Computed values

At the optB86b-vdW on r²SCAN geometries level, dissolved Ta in NbC (Fm3̄m) (chemical-potential range limited by precipitation of the pure elements or by vacancies forming spontaneously, without other compounds as competing phases) (remark: the same calculation in r2SCAN missed its lab check; this route is in doubt) shows an activation energy for Nb-vacancy-mediated diffusion at equilibrium under Nb-rich conditions, referenced to the most stable site of 8.80 eV and an equilibrium activation energy Q for diffusion via Nb vacancies in the C-rich limit, measured from its lowest-energy site of 8.67 eV.